formula & space group & theory & remark & result \\
\hline
K2ZrTaO6 & Fm-3m & DFT-PBEsol & doubtful & electron-phonon coupling constant λ 0.128; electrons' mean free path at 300 K 6.270 nm \\
tetragonal LiTaN2 & I-42d, no. 122 & DFT-HSE06 & - & computed band gap 3.02 eV \\
tetragonal IrPt & P4/nmm, no. 129 & DFT-r2SCAN & - & density of states within about 0.2 eV of the Fermi level 1.084 states/eV per atom; mean Fermi velocity 4.648 10⁵ m/s; shear modulus (Hill average) 130.8 GPa; Young's modulus (Hill average) 344.7 GPa; elastic constant C11 533.1 GPa; elastic constant C12 193.1 GPa \\
trigonal RbPtO6Cl & P312, no. 149 & DFT (LDA) & doubtful: it includes the strain energy of another functional's geometry & formation energy -0.59 eV per atom \\
monoclinic InAlTe3 & C2/m, no. 12 & RS-DDH & - & computed smallest direct gap 1.125 eV \\
tetragonal RbLiTeO4 & I-4, no. 82 & DFT-PBEsol & doubtful & hole mass (harmonic mean over directions) 4.133 m_e \\
trigonal Be2PbS3 & P-3m1, no. 164 & r2SCAN+SOC & - & formation energy -0.46 eV per atom \\
tetragonal Y4SeO3F4 & I4mm, no. 107 & DFT-r2SCAN & - & highest zone-centre vibration of the computed cell 490.8 cm⁻¹ \\